First-principles data

dissociative attachment process e + HfCl₂Br → Br + HfCl₂⁻ in the gas phase
functional: B2GP-PLYP-D3(BJ)//ωB97X-D3(BJ)
remark: not checked against measurements
thermodynamic threshold (T = 0 K): 3.21 eV

a-Ta₂O₅ with an OH site density of 4.7 sites/nm², reaction O-H* + MoO2Cl2 → O-MoO2Cl* + HCl, 1.27 nm² supercell
functional: r2SCAN+rVV10
remark: this method missed its lab check on barriers; a higher saddle may lie on the way; a lower path may exist; a proton moves first, over the path's highest saddle; one patch of a glass that a learned potential made; other bonds change too; the slab has a lower form
transition-state energy (relative to the separated reactants, after a proton's move): -1.25 eV